ordered ZnAl1.5Ga0.5O4 in R-3m by HSE12s (remark: doubtful: it includes the strain energy of another functional's geometry) -> ΔE_mix vs. Fd-3m ZnGa2O4 and Fd-3m ZnAl2O4 5.950 meV/atom